Formula  Space group  Theory  Result
LiSr2AlSi2  Ibam  r²SCAN  Al 3p orbital occupancy per atom 2.1; band center ε_3p − EF of occupied Al states -4.34 eV; Si 3p orbital occupancy per atom 3.9; band center ε_3p − EF of occupied Si states -2.05 eV
NaAgSiF₆  P312  r²SCAN  Ag 4d orbital occupancy per atom 10; occupied Ag 4d band center relative to the valence band maximum -0.63 eV; Si 3p orbital occupancy per atom 0.6; occupied Si 3p band center relative to the valence band maximum -6.54 eV; F 2p orbital occupancy per atom 5.7; occupied F 2p band center relative to the valence band maximum -4.44 eV
La₂Pt₃Ga₄Sn  P4̄m2  r²SCAN  La 5d orbital occupancy per atom 2.1; band center ε_5d − EF of occupied La states -2.54 eV; La 4f orbital occupancy per atom 0.2; band center ε_4f − EF of occupied La states -1.87 eV; Pt 5d orbital occupancy per atom 9.0; band center ε_5d − EF of occupied Pt states -3.43 eV
KAuPTe₃  C2/m  r²SCAN+rVV10  K 3p orbital occupancy per atom 6.0; occupied K 3p band center relative to the valence band maximum -14.27 eV; Au 5d orbital occupancy per atom 9.7; occupied Au 5d band center relative to the valence band maximum -3.57 eV; P 3p orbital occupancy per atom 3.3; occupied P 3p band center relative to the valence band maximum -5.59 eV
MgNi₂Ge  Cmcm  r²SCAN  Ni 3d orbital occupancy per atom 9.0; band center ε_3d − EF of occupied Ni states -1.98 eV; Ge 4s orbital occupancy per atom 1.6; band center ε_4s − EF of occupied Ge states -9.48 eV; Ge 4p orbital occupancy per atom 3.3; band center ε_4p − EF of occupied Ge states -4.23 eV
Ba₂InGe  P2₁/m  r²SCAN  Ba 5p orbital occupancy per atom 6.0; occupied Ba 5p band center relative to the valence band maximum -13.96 eV; In 5s orbital occupancy per atom 1.5; occupied In 5s band center relative to the valence band maximum -4.94 eV; In 5p orbital occupancy per atom 2.6; occupied In 5p band center relative to the valence band maximum -1.49 eV
C₁₁H₁₄CuN₄O₇  P1̄  r²SCAN+rVV10  Cu 3d orbital occupancy per atom 9.3; occupied Cu 3d band center relative to the valence band maximum -2.14 eV; C 2p orbital occupancy per atom 2.5; occupied C 2p band center relative to the valence band maximum -5.56 eV; O 2p orbital occupancy per atom 4.9; occupied O 2p band center relative to the valence band maximum -3.61 eV
C18H28Br2O2  P-1  r²SCAN+rVV10  C 2p orbital occupancy per atom 2.9; occupied C 2p band center relative to the valence band maximum -4.94 eV; H 1s orbital occupancy per atom 0.7; occupied H 1s band center relative to the valence band maximum -5.10 eV; O 2p orbital occupancy per atom 4.3; occupied O 2p band center relative to the valence band maximum -4.96 eV
PuBr₅Cl  Cm  r²SCAN+rVV10  Pu 6d orbital occupancy per atom 2.3; Pu 5f orbital occupancy per atom 5.0; band center ε_5f − EF of occupied Pu states -1.36 eV; Br 4p orbital occupancy per atom 5.1; band center ε_4p − EF of occupied Br states -1.77 eV; Cl 3p orbital occupancy per atom 5.3
TiInBi  Fddd  r²SCAN  Bi 6s orbital occupancy per atom 1.7; band center ε_6s − EF of occupied Bi states -11.17 eV; Bi 6p orbital occupancy per atom 3.3; band center ε_6p − EF of occupied Bi states -3.02 eV
ScTa₅C₅  C2/m  r²SCAN  Sc 3d orbital occupancy per atom 1.9; Ta 5d orbital occupancy per atom 3.7; C 2p orbital occupancy per atom 3.4; band center ε_2p − EF of occupied C states -4.23 eV
Mn₂ScTaO₆  P2₁/c  r²SCAN+U  O 2p orbital occupancy per atom 5.1; occupied O 2p band center relative to the valence band maximum -3.14 eV
PbLuCuSe3  Cmcm  r²SCAN  Pb 6s orbital occupancy per atom 2.0; occupied Pb 6s band center relative to the valence band maximum -7.88 eV; Pb 6p orbital occupancy per atom 1.5; Lu 5d orbital occupancy per atom 2.0; Lu 4f orbital occupancy per atom 14; occupied Lu 4f band center relative to the valence band maximum -4.94 eV
Rb2KPuF6  C2/m  r²SCAN+U  Rb 4p orbital occupancy per atom 6.0; occupied Rb 4p band center relative to the valence band maximum -11.45 eV; K 3p orbital occupancy per atom 6.0; occupied K 3p band center relative to the valence band maximum -13.41 eV; Pu 6d orbital occupancy per atom 1.0; occupied Pu 6d band center relative to the valence band maximum -5.62 eV
ReCO₄N₃H₆  P1̄  r²SCAN+rVV10  Re 5d orbital occupancy per atom 3.9; occupied Re 5d band center relative to the valence band maximum -4.58 eV; C 2p orbital occupancy per atom 1.8; occupied C 2p band center relative to the valence band maximum -5.91 eV; O 2p orbital occupancy per atom 4.7; occupied O 2p band center relative to the valence band maximum -2.44 eV
Ca10V6O25  P-3  r²SCAN  V 3d orbital occupancy per atom 3.0; occupied V 3d band center relative to the valence band maximum -4.15 eV; O 2p orbital occupancy per atom 5.0; occupied O 2p band center relative to the valence band maximum -2.97 eV